DFT results

- Hf3Zr2C2N3 (space group Cm), neutral Zr vacancy (next to 3 C and 3 N), 30-atom cell, from the pure elements: TM (remark: doubtful: it includes the strain energy of another functional's geometry) defect formation enthalpy ΔHf 5.6 eV
- hexagonal YAuIn (10-10) surface (space group No. 189), 13.2 Å film: r2SCAN+SOC DOS near EF (about ±0.2 eV) 0.600 states/eV per atom
- orthorhombic CaCu3O4 (space group No. 65), barium substituting for calcium, 1 in 4: DFT-r2SCAN cell parameter a 5.437 Å, unit-cell parameter b 10.87 Å, lattice constant c 3.453 Å, mean dopant–neighbour distance over the 8 closest atoms 2.714 Å, ΔV/V (per-atom volumes) 6.236 %
- tetragonal Ca3La4 (101) surface (space group No. 139), 11.1 Å film: DFT-PBEsol electron work function 2.9 eV